Simulation summary

With r²SCAN, we obtain for Sn2OIF (P21/c) a D_calc of 5.10 g/cm^3, an E_hull (compound itself excluded from the hull) of 52 meV/atom and an atomisation energy per atom of 3.69 eV/atom.
With r²SCAN, we obtain for tetragonal K₃Te₄O₁₂ (No. 123) a D_calc of 5.29 g/cm^3, an E_hull (compound itself excluded from the hull) of 134 meV/atom, an atomisation energy per atom of 3.63 eV/atom and a density of states at the Fermi level of 0.10 per eV per atom.
Calculations on Pd2PtAl6 (P-3m1) with r²SCAN yield a D_calc of 6.14 g/cm^3, an E_hull (compound itself excluded from the hull) of 30 meV/atom, an atomisation energy per atom of 4.68 eV/atom and a density of states at the Fermi level of 0.37 per eV per atom.
Calculations on cubic Li₁₆Cu₅Al₁₁ (No. 216) with r²SCAN yield a D_calc of 2.62 g/cm^3, an E_hull (compound itself excluded from the hull) of 11 meV/atom, an atomisation energy per atom of 2.84 eV/atom and a density of states at the Fermi level of 0.23 per eV per atom.
With r²SCAN, we obtain for rhombohedral Cs₂Sn₂O₃ (No. 166) a D_calc of 4.98 g/cm^3, an E_hull (compound itself excluded from the hull) of 22 meV/atom and an atomisation energy per atom of 3.90 eV/atom. In the lab, Cs2Sn2O3 (orthorhombic, Pnma) shows a density of 4.84 g/cm³.
With r²SCAN, we obtain for tetragonal Au₄Be₃ (No. 123) a D_calc of 14.37 g/cm^3, an E_hull (compound itself excluded from the hull) of 28 meV/atom, an atomisation energy per atom of 3.68 eV/atom and a density of states at the Fermi level of 0.22 per eV per atom.
Calculations on orthorhombic TaAu₂ (No. 63) with r²SCAN+rVV10 yield a D_calc of 18.71 g/cm^3, an E_hull (compound itself excluded from the hull) of 45 meV/atom, an atomisation energy per atom of 5.38 eV/atom and a density of states at the Fermi level of 0.38 per eV per atom.
With r²SCAN, we obtain for trigonal NaV₂Co₂Sb₃ (No. 156) a D_calc of 6.43 g/cm^3, an E_hull (compound itself excluded from the hull) of 36 meV/atom and an atomisation energy per atom of 3.70 eV/atom.
With r²SCAN, we obtain for cinnabar-type HgSe (P3121) a D_calc of 8.34 g/cm^3, an E_hull (compound itself excluded from the hull) of -155 meV/atom and an atomisation energy per atom of 1.76 eV/atom. Experimentally, HgSe (F-43m) has a density of 8.25 g/cm³ (300 K) and a cohesive energy of 80 kcal/mol.
With r²SCAN, we obtain for hexagonal Hf₅Si₃B (No. 193) a D_calc of 10.91 g/cm^3, an E_hull (compound itself excluded from the hull) of 68 meV/atom, an atomisation energy per atom of 6.59 eV/atom and a density of states at the Fermi level of 0.57 per eV per atom.
Calculations on Ru4TlSb9Te3 (R3) with r²SCAN yield a D_calc of 8.40 g/cm^3, an E_hull (compound itself excluded from the hull) of -1 meV/atom and an atomisation energy per atom of 3.64 eV/atom.
With r²SCAN+U, we obtain for monoclinic Mn₅Ti₃Ge₂O₂₀ (No. 10) a D_calc of 5.07 g/cm^3 and an E_hull (compound itself excluded from the hull) of 9 meV/atom.
Calculations on cubic Mg₂Cu₃Zn (No. 212) with r²SCAN yield a D_calc of 5.86 g/cm^3, an E_hull (compound itself excluded from the hull) of -5 meV/atom, an atomisation energy per atom of 2.94 eV/atom and a density of states at the Fermi level of 0.45 per eV per atom.
Calculations on hexagonal La₅Si₃O₁₃ (No. 176) with r²SCAN yield a D_calc of 5.47 g/cm^3, an E_hull (compound itself excluded from the hull) of 49 meV/atom and an atomisation energy per atom of 6.86 eV/atom.
Calculations on monoclinic Ag₃Ru₄Te₈SBr (No. 4) with r²SCAN+rVV10 yield a D_calc of 8.01 g/cm^3, an E_hull (compound itself excluded from the hull) of 75 meV/atom and an atomisation energy per atom of 3.89 eV/atom.
Calculations on spinel zinc rhodium oxide with r²SCAN yield a D_calc of 7.20 g/cm^3, an E_hull (compound itself excluded from the hull) of -37 meV/atom and an atomisation energy per atom of 4.53 eV/atom.
With r²SCAN, we obtain for tetragonal Mg₃Al₁₃O₂ (No. 99) a D_calc of 2.79 g/cm^3, an E_hull (compound itself excluded from the hull) of 54 meV/atom, an atomisation energy per atom of 3.80 eV/atom and a density of states at the Fermi level of 0.30 per eV per atom.
Calculations on Li3Ag2F4 (R-3m) with r²SCAN yield a D_calc of 5.63 g/cm^3, an E_hull (compound itself excluded from the hull) of 11 meV/atom, an atomisation energy per atom of 3.94 eV/atom and a density of states at the Fermi level of 0.03 per eV per atom.
Calculations on KAl3SnP4 (P3m1) with r²SCAN+rVV10 yield a D_calc of 2.91 g/cm^3, an E_hull (compound itself excluded from the hull) of 37 meV/atom and an atomisation energy per atom of 3.92 eV/atom.
Calculations on trigonal MgH₂ (magnesium hydride) (No. 164) with r²SCAN+rVV10 yield a D_calc of 1.27 g/cm^3, an E_hull (compound itself excluded from the hull) of 77 meV/atom and an atomisation energy per atom of 2.36 eV/atom. Measurements on MgH2 (P42/mnm) find a density of 1.44 g/cm³ and a cohesive energy of 2.27 eV per atom.
Calculations on orthorhombic CdSe₂ (No. 58) with r²SCAN+rVV10 yield a D_calc of 5.97 g/cm^3 and an atomisation energy per atom of 2.67 eV/atom.
With r²SCAN, we obtain for hexagonal CaCu₂Au₃ (No. 191) a D_calc of 11.39 g/cm^3, an atomisation energy per atom of 3.69 eV/atom and a density of states at the Fermi level of 0.382 per eV per atom.
Calculations on rhombohedral RbKTa₂O₆ (No. 160) with r²SCAN yield a D_calc of 7.45 g/cm^3, an E_hull (compound itself excluded from the hull) of 13 meV/atom and an atomisation energy per atom of 6.33 eV/atom.
Calculations on SiP (P42/m) with r²SCAN yield a D_calc of 2.01 g/cm^3, an E_hull (compound itself excluded from the hull) of 26 meV/atom and an atomisation energy per atom of 4.18 eV/atom. Measurements on SiP (Cmc21) find a density of 2.4 g/cm³ (powder).